DFT results

With rev-vdW-DF2 with spin-orbit coupling, we obtain for a MoS2–WS2–MoS2 trilayer slab with atomic planes in the sequence AbA BcB CaC from bottom to top (atomic planes listed from the bottom, A/B/C for anions, layers strained to share one in-plane unit cell) (remark: not checked against measurements) a fraction of the CBM state localized on layer 2 from the bottom of 0.00 % and a fraction of the CBM state localized on layer 3 from the bottom of 0.00 %.
With HSE06 on r2SCAN+rVV10 geometries, we obtain for a stack of MoSe2, WSe2 and WSe2 (bottom to top) in AbA BcB CbC stacking (atomic planes listed from the bottom, A/B/C for anions, layers strained to share one in-plane unit cell) (remark: not checked against measurements) a fraction of the CBM state localized on layer 2 from the bottom of 0.00 % and a fraction of the CBM state localized on layer 3 from the bottom of 0.00 %.